Q: What does RPBE ΔSCF on r²SCAN+rVV10 geometries give for a surface Rh atom (bonded to 9 Rh, and to 2 C of the adsorbate; 0.2 Å above the adsorbate-free surface's top heavy atom) beside the adsorbed product of the step Cu(acac)2 → Cu(acac)* + acac* on clean Rh(111) (adsorbed at an areal density of 1.01/nm²) (remark: its lab check passed, but had no case like this; the product may have lower forms)?
A: The Rh 3d5/2 binding energy (referenced to the Fermi level, calibrated to one measured line) is 307.07 eV and the Rh 3d5/2 relative binding energy (substrate line set to zero) is -0.15 eV.